Calculations on sodium incorporated on the magnesium sublattice (Na_{Mg}) in magnesium titanium oxide Mg6TiO8 (Fm-3m, no. 225) (1-in-24 replacement) with PBEsol yield a substitution energy of 4.32 eV.
With MS-PBEl, we obtain for strontium incorporated on the calcium sublattice (Sr_{Ca}) in alpha-ThSi2-type CaSi2 (1-in-18 replacement) (remark: doubtful: it includes the strain energy of another functional's geometry) a substitution energy of 0.03 eV.
With HSE06, we obtain for platinum incorporated on the aluminum sublattice (Pt_{Al}) (site 2 of 2) in D022 Al3Ti (I4/mmm, no. 139) (1-in-27 replacement) a substitution energy of -0.93 eV.
Calculations on Cd substituting for Ni in Ni2B (I4/mcm) (1 in 16) with PET-OMat-S (machine-learned potential) yield a substitution energy of 2.31 eV.
Calculations on Co substituting for Ir in Sc2IrAg (P4/mmm) (1 in 8) with PBEsol yield a substitution energy of 1.55 eV.
With SevenNet-0 (machine-learned potential), we obtain for tin incorporated on the arsenic sublattice (Sn_{As}) (site 1 of 2) in In3As2Sb (P63mc, no. 186) (1-in-12 replacement) a substitution energy of 0.62 eV.
With SOGGA, we obtain for antimony incorporated on the tin sublattice (Sb_{Sn}) in intermetallic AgCu4Sn (F-43m, no. 216) (1-in-4 replacement) a substitution energy of 0.26 eV.
With r2SCAN, we obtain for In substituting for Ag in Ti3AgCu4 (Pmm2) (1 in 4) a substitution energy of -0.28 eV.